compound & space group & system & method & result \\
\hline
Zr2VSi & P2_1/m & - & r2SCAN meta-GGA & density 5.80 g/cm³; energy above competing phases 184 meV/atom; cohesive energy 5.62 eV/atom; states at Fermi level 0.55 per eV per atom \\
NiAlSb & Pmma & no spin & r2SCAN+rVV10 & density 6.51 g/cm³; cohesive energy 4.19 eV/atom; states at Fermi level 0.422 per eV per atom \\
Pt2CuGa & Pmmn & - & r2SCAN meta-GGA & density 15.57 g/cm³; cohesive energy 5.00 eV/atom; states at Fermi level 0.29 per eV per atom \\
Zr7CN8 & P-1 & - & r2SCAN meta-GGA & density 5.82 g/cm³; energy above competing phases 145 meV/atom; cohesive energy 6.98 eV/atom \\